We ran r2SCAN+U on the (10-14) surface of LaCrO3 (space group R-3c) (ending in O over LaCrO) and found that its surface energy is 1.48 J/m².

When an aluminum-on-carbon substitution (AlC) in B₄C (space group No. 8) (site 2a at 0.82 0 0.7) is calculated with r2SCAN with HSE06 band edges, the transition level above valence band (+1/0) is 2.16 eV and the transition level below conduction band (+1/0) is 1.64 eV.

We ran hybrid DFT (HSE06) on a (213̄0)-oriented surface of VS (space group No. 194) (S-terminated, with 2 V, S and S beneath, from the bulk band edges) and found that its ionization potential is 5.50 eV.

We ran DFT (r2SCAN) on a (001)-oriented surface of Nb₂Bi₄O₁₁ (space group No. 2) (terminated by a half layer of O, with O beneath, from the bulk band edges) and found that its ionization potential is 6.71 eV.

We ran r2SCAN with HSE06 band edges on interstitial W in diamond-cubic Ge (space group Fd-3m) (in the growth that favours it most) and found that its formation energy with Fermi level in mid gap is 5.19 eV.

When an oxygen-on-bismuth substitution (OBi) in antiperovskite BiMg₃N is calculated with r2SCAN with HSE06 band edges, the unpaired electrons (charge +1) is 0.00 and the unpaired electrons (charge 0) is 1.

When a (0001)-oriented surface of ilmenite-type MgGeO₃ (Mg-terminated, with 3 O beneath, from the bulk band edges) is calculated with DFT (r2SCAN), the ionization potential is 5.92 eV.

When a (111̄)-oriented surface of GeSi₂S₆ (space group No. 15) (S-terminated, with S and SiS beneath) is calculated with DFT (r2SCAN), the tensile surface stress averaged over directions is -0.5 N/m.